With WC, we obtain for monoclinic Bi<sub>2</sub>Te<sub>3</sub>O<sub>10</sub> (C2/c, #15) ((001) plane strained biaxially by -2.25%) a theoretical smallest direct gap of 2.569 eV.
Calculations on monoclinic Sc<sub>8</sub>Te<sub>3</sub>Se<sub>9</sub> (C2, #5) with LC-ωPBE yield a theoretical band gap of 5.7 eV.
With PBEsol, we obtain for tetragonal MnCu<sub>2</sub>GeS<sub>4</sub> (I-42m, #121) (+2% (001) biaxial strain, out-of-plane dimension fixed) a net magnetic moment of 0.6 μB/atom.
With LDA, we obtain for hexagonal Ni<sub>7</sub>Pt (P-6m2, #187) a net magnetic moment of 0.6 μB/atom.